Simulation summary

[r2SCAN, against HSE06's band edges] KP3Si2 in C2/c, no. 15, point defect Ga_Si: donor ionization energy ΔED from the conduction band edge = 1.33 eV, acceptor transition level relative to the valence band maximum = 0.35 eV, ionization energy of the deepest defect level, measured from the nearer band edge = 0.35 eV
[DFT-PBEsol] SrNb8O14 in Pbam, interstitial C: excess volume of the cell with one added C atom over the pristine cell = 9.9 Å³, change in total magnetic moment of the cell on adding one C atom = 0.00 Bohr magnetons